Computed values

According to LDA, MgYPt₂ (Fm-3m, no. 225) has a D(E) averaged from about 0.2 eV below to about 0.2 eV above EF of 0.477 states/eV per atom and a mean Fermi speed of 7.555 10⁵ m/s.
At the r²SCAN level, V₂S₃ (R-3c, no. 167) shows a D(E) averaged from about 0.2 eV below to about 0.2 eV above EF of 0.614 states/eV per atom.
According to BLYP, Zr₂WGe₂ (P4/mbm, no. 127) has a D(E) averaged from about 0.2 eV below to about 0.2 eV above EF of 0.325 states/eV per atom.
According to MS-B86bl, Ru₄Rh₃ (0001) (P6₃/m, no. 176) (10.7 Å film) has a D(E) averaged from about 0.2 eV below to about 0.2 eV above EF of 1.306 states/eV per atom.
At the LDA level, face-centered cubic Pt (311) (5.9 Å film) shows a D(E) averaged from about 0.2 eV below to about 0.2 eV above EF of 1.236 states/eV per atom.
According to HISS, a (101) film of V₅W₄Ru (about 9 Å thick ({510} on the underlying cubic axes)) has a D(E) averaged from about 0.2 eV below to about 0.2 eV above EF of 0.462 states/eV per atom.
At the HSE06 level, MnRuNiAl (F-43m, no. 216) shows a D(E) averaged from about 0.2 eV below to about 0.2 eV above EF of 0.321 states/eV per atom, a spin polarization around the Fermi energy of 35.00 % and a largest local spin magnetic moment μ_spin of 3.900 Bohr magnetons.
According to LDA, Mn₄GeS₈ (001) (F-43m, no. 216) (4.6 Å film) has a D(E) averaged from about 0.2 eV below to about 0.2 eV above EF of 0.541 states/eV per atom, a spin polarization around the Fermi energy of 36.54 % and a largest local spin magnetic moment μ_spin of 3.938 Bohr magnetons.
According to PBEsol, Ir₂B₃ (10-10) (P6₃/mmc, no. 194) (8.0 Å film) has a D(E) averaged from about 0.2 eV below to about 0.2 eV above EF of 0.250 states/eV per atom.
At the BEEF-vdW level, the (11-20) surface of BaZn (P63/mmc) (11.5 Å film) shows a D(E) averaged from about 0.2 eV below to about 0.2 eV above EF of 0.878 states/eV per atom.
According to vdW-DF3-opt2, PdAuIn₄ (101) (P4/mmm, no. 123) (7.4 Å film) has a D(E) averaged from about 0.2 eV below to about 0.2 eV above EF of 0.401 states/eV per atom.
According to HSE06, Ca₅Au₄Ge (P4/mmm, no. 123) has a D(E) averaged from about 0.2 eV below to about 0.2 eV above EF of 0.493 states/eV per atom.
At the MS-PBEl level, Mg₈Bi (100) (I4/mmm, no. 139) (4.9 Å film) (remark: doubtful) shows a D(E) averaged from about 0.2 eV below to about 0.2 eV above EF of 0.650 states/eV per atom.
At the HSEsol level, the (100) surface of Pd8Cu2In (C2/m) (13.2 Å film) (remark: doubtful) shows a D(E) averaged from about 0.2 eV below to about 0.2 eV above EF of 0.455 states/eV per atom.
At the optPBE-vdW level, Mg₃Y₃RhPd₂ (P-62m, no. 189) shows a D(E) averaged from about 0.2 eV below to about 0.2 eV above EF of 0.727 states/eV per atom.
At the PBEsol level, the (100) surface of Y4N3 (I4/mmm) (4.9 Å film) shows a D(E) averaged from about 0.2 eV below to about 0.2 eV above EF of 0.727 states/eV per atom.
According to PBEsol, Ca₄Rh₂Zn₃ (100) (C2/m, no. 12) (14.5 Å film) (remark: doubtful) has a D(E) averaged from about 0.2 eV below to about 0.2 eV above EF of 0.501 states/eV per atom.
At the optB86b-vdW level, Au₂GaSb (110) (I-42d, no. 122) (11.2 Å film) shows a D(E) averaged from about 0.2 eV below to about 0.2 eV above EF of 0.400 states/eV per atom.
At the HSE06 level, a (100) film of Zr2ZnAl (about 11 Å thick ({110} on the underlying tetragonal axes), with Tl for the outermost Al) shows a D(E) averaged from about 0.2 eV below to about 0.2 eV above EF of 0.652 states/eV per atom.
According to HSE03, Ir₈Pt (101) (I4/mmm, no. 139) (13.9 Å film) has a D(E) averaged from about 0.2 eV below to about 0.2 eV above EF of 0.900 states/eV per atom.
At the r²SCAN+D3(BJ) level, orthorhombic Cu₂GeSe₃ shows a D(E) averaged from about 0.2 eV below to about 0.2 eV above EF of 0.128 states/eV per atom.
At the optPBE-vdW level, Ca₂IrZn₆ (0001) (P-3m1, no. 164) (6.0 Å film) (remark: doubtful) shows a D(E) averaged from about 0.2 eV below to about 0.2 eV above EF of 0.563 states/eV per atom.
According to r²SCAN+rVV10, the (110) surface of Ca3CuN2O (P4/mmm) (9.8 Å film) has a D(E) averaged from about 0.2 eV below to about 0.2 eV above EF of 0.594 states/eV per atom.
At the r²SCAN+SOC level, ZrTiAs (I4/mmm) shows a D(E) averaged from about 0.2 eV below to about 0.2 eV above EF of 0.496 states/eV per atom.
At the r²SCAN level, NiSbS (001) (P2₁3, no. 198) (11.7 Å film) shows a D(E) averaged from about 0.2 eV below to about 0.2 eV above EF of 0.428 states/eV per atom.
According to MS-B86bl, the (100) surface of TiV3 (P4/nmm) (8.9 Å film) has a D(E) averaged from about 0.2 eV below to about 0.2 eV above EF of 1.253 states/eV per atom.
At the MS0 level, the (100) surface of HfNbAu (P4/nmm) (8.5 Å film) (remark: doubtful: the average over energy may be far from the value at the Fermi level itself, and can even change the other way) shows a D(E) averaged from about 0.2 eV below to about 0.2 eV above EF of 0.800 states/eV per atom.
According to r²SCAN, the (10-10) surface of Pt5Al (P-62m) (12.4 Å film) has a D(E) averaged from about 0.2 eV below to about 0.2 eV above EF of 0.985 states/eV per atom.
According to N12, Ta₂VSi₂ (P4/mbm, no. 127) has a D(E) averaged from about 0.2 eV below to about 0.2 eV above EF of 0.709 states/eV per atom.
According to AM05, La₃Co (001) (Pnma, no. 62) (16.2 Å film) has a D(E) averaged from about 0.2 eV below to about 0.2 eV above EF of 1.174 states/eV per atom.
According to PBEsol, PrNiGe₂ (Cmcm, no. 63) (remark: doubtful) has a D(E) averaged from about 0.2 eV below to about 0.2 eV above EF of 2.915 states/eV per atom.
At the r²SCAN+SOC level, ScZr₅Rh₆ (010) (Cmmm, no. 65) (6.9 Å film) shows a D(E) averaged from about 0.2 eV below to about 0.2 eV above EF of 0.597 states/eV per atom.